Simulation summary

[r2SCAN] NiUGe (space group Pnma): Ge quadrupolar coupling constant CQ (absolute value) = 14.0 MHz, maximum germanium nuclear quadrupole resonance (NQR) frequency = 2.29 MHz
[r2SCAN+rVV10] BiLiRb2Cl6 (space group Fm-3m): density of states effective mass for electrons = 2.7 m0, effective conduction band density of states (300 K) = 1.1e+20 per cm³, gap to the next-higher conduction band = 0.05 eV, hole effective mass mh* = 1.5 m0, m*_DOS,h = 5.0 m0, valence band effective density of states Nv at room temperature = 2.8e+20 per cm³
[r2SCAN + SOC] C10H2F4 (space group P21/c): energy separation of the spin-split valence bands = 0.00 meV, linear-in-k valence-band spin-splitting parameter = 0.00 eV Å, conduction-electron spin splitting = 0.00 meV, conduction-band spin-splitting coefficient α = 0.00 eV Å
[r2SCAN] Ga2PdRh2 (space group P4/mbm): reflectance at 450 nm = 50 %, reflectance at 550 nm = 62 %, reflectance at 633 nm = 64 %, reflectance at 650 nm = 64 %
[r2SCAN] Rh5ZrSi (space group P4/mmm): shortest Rh–Si bond length = 2.41 angstrom, nearest-neighbour spacing d(Rh–Rh) = 2.73 angstrom, shortest Zr–Rh bond length = 2.78 angstrom
[r2SCAN+rVV10] PuUK2S4 (space group P2/m): Bader volume averaged over K sites = 20.9 Å^3, Bader volume averaged over U sites = 21.3 Å^3, Bader volume averaged over Pu sites = 21.1 Å^3, Bader volume averaged over S sites = 32.6 Å^3
[r2SCAN] In8Ag2Cu3 (space group Cmmm): reflectance at 450 nm = 81 %, reflectance at 550 nm = 82 %, reflectance at 633 nm = 81 %, reflectance at 650 nm = 80 %
[r2SCAN+rVV10] C10H13N3O3 (space group P21): average net Bader charge per C atom = 0.33 e, average net Bader charge per H atom = 0.10 e, average net Bader charge per O atom = -0.78 e, average net Bader charge per N atom = -0.77 e
[r2SCAN] K2Se2O5 (space group P1): average net Bader charge per K atom = 0.89 e, average net Bader charge per Se atom = 1.98 e, average net Bader charge per O atom = -1.15 e
[r2SCAN] MgCu2Al (space group P63/mmc): interband contribution to ε2 at 3 eV = 9.4, interband contribution to ε2 at 5 eV = 4.4
[r2SCAN] dinickel silicide (space group P4/nmm): elastic shear modulus = 60.6 GPa, tensile modulus = 165 GPa, Poisson's ratio ν = 0.36, mass per unit volume = 7.17 g cm⁻³, modulus of hydrostatic compression = 202 GPa, Ranganathan–Ostoja-Starzewski anisotropy index = 1.7 [experiment: Ni2Si (Pbnm, Pnma): bulk modulus = 147 GPa (third-order Birch-Murnaghan fit to 75 GPa, X-ray diffraction); Ni2Si (Pnma): Young's modulus = 160.88 GPa; Ni2Si (orthorhombic, Pnma): density = 7.23 g/cm³]
[r2SCAN] In2Ni4Y2La (space group C2/m): Bader volume averaged over La sites = 23.2 Å^3, Bader volume averaged over Y sites = 16.6 Å^3, Bader volume averaged over Ni sites = 18.9 Å^3, Bader volume averaged over In sites = 24.2 Å^3
[r2SCAN] Cu4Mg3Ge4 (space group Immm): ⟨ε2^inter⟩ (800–2500 nm) = 31
[r2SCAN] Cu2AgZn (space group Pmmn): g(EF) = 0.25 per eV per atom
[r2SCAN] Pd2V3Ti3 (space group R32): mean atomic volume = 15.1 Å^3/atom
[r2SCAN] Ti4AuAlN2 (space group P-6m2): real part of the dielectric function at 633 nm = 1.5, absorptive part ε2 of the complex permittivity for 633 nm light = 18